Crystal; Symmetry; Case; Method; Remark; Principal ¹⁷⁷Hf hyperfine value (smallest in size) [MHz]; Principal ¹⁷⁷Hf hyperfine value (middle in size) [MHz]; Principal ¹⁷⁷Hf hyperfine value (largest in size) [MHz]
monoclinic HfO2; P21/c; N on O's site next to interstitial H, charge -1, spin 1/2, on the O site with 3 Hf at a mean 2.08 Å, about C1 symmetry, nucleus: Hf with 7 O at 2.02 to 2.26 Å, 3.31 Å from the atom with the most spin; HSE06; "hardly checked against measurements for such a metal; this charge is never the stable one; the orbital term is left out, and may be large; the isotropic part lacks core polarization"; -3.20; -8.66; -10.2